Simulation summary

According to r2SCAN molecular dynamics, the recoil ejection of SiHCl2 from the surface of HCl-treated Si(110) (starting termination of one H per top Si, uptake of 1.6 HCl per nm²) (4.212 eV center-of-mass recoil of SiHCl2 along the outward normal, with its Si atom 1.09 Å below the highest atom and 1 Si-Si bond to the substrate, cell area 1.25 nm², T = 0 K, one trajectory) has a magnetic moment within the SiHCl2's atomic spheres (at 18.39 fs) of 0.00 μB, a magnetic moment within the SiHCl2's atomic spheres (at 40.39 fs) of 0.00 μB, a magnetic moment within the SiHCl2's atomic spheres (at 64.59 fs) of 0.00 μB, a magnetic moment within the SiHCl2's atomic spheres (at 97.59 fs) of 0.00 μB and a magnetic moment within the SiHCl2's atomic spheres (at 156.99 fs) of 0.43 μB.